Computed values

1. gaseous Fe(hfac)3, hfac: hexafluoroacetylacetonato: ωB97M-V//PBE0-D3(BJ) (remark: a ground state's spin is unsure) multiplicity of the most stable spin state 6
2. gaseous SiCl2(NEt2)⁺, cation of: dichloro(diethylamido)silicon: ωB97M-V//ωB97X-D3(BJ) GS spin multiplicity 1
3. gaseous OsF2⁻, anion of: osmium difluoride: ωB97M-V//ωB97X-D3(BJ) GS spin multiplicity 4
4. gaseous WBr3, name: tungsten tribromide: ωB97M-V//ωB97X-D3(BJ) GS spin multiplicity 4
5. gaseous MoF3Cl2: ωB97M-V//PBE0-D3(BJ) multiplicity of the most stable spin state 2
6. gaseous Zr(SH)3⁺, cation of: tris(sulfanyl)zirconium: ωB97M-V//ωB97X-D3(BJ) GS spin multiplicity 1
7. gaseous SiI⁻, anion of: iodosilylidyne radical: ωB97M-V//ωB97X-D3(BJ) GS spin multiplicity 3
8. gaseous BH2: ωB97M-V//PBE0-D3(BJ) multiplicity of the most stable spin state 2
9. gaseous MoCl(NCMe), name: (acetonitrile)chloromolybdenum: ωB97M-V//ωB97X-D3(BJ) (remark: a ground state's spin is unsure) GS spin multiplicity 6
10. gaseous MoMeF2⁺, cation of: difluoro(methyl)molybdenum: ωB97M-V//ωB97X-D3(BJ) GS spin multiplicity 3
11. gaseous Ir(Me-amd)2⁺, cation of: bis(N,N'-dimethylacetamidinato)iridium: ωB97M-V//ωB97X-D3(BJ) (remark: a ground state's spin is unsure) GS spin multiplicity 1
12. gaseous SnBrI2⁺, cation of: bromodiiodotin: ωB97M-V//ωB97X-D3(BJ) GS spin multiplicity 1
13. gaseous RuClBr2⁻, anion of: dibromochlororuthenium: ωB97M-V//ωB97X-D3(BJ) GS spin multiplicity 5
14. gaseous OsO2F2, name: difluorodioxoosmium: ωB97M-V//ωB97X-D3(BJ) GS spin multiplicity 1
15. gaseous IrO2I2⁻, anion of: diiododioxoiridium: ωB97M-V//ωB97X-D3(BJ) GS spin multiplicity 1
16. gaseous BH(NEt2)⁻, anion of: (diethylamido)hydridoboron: ωB97M-V//ωB97X-D3(BJ) (remark: the ion is at best metastable) GS spin multiplicity 1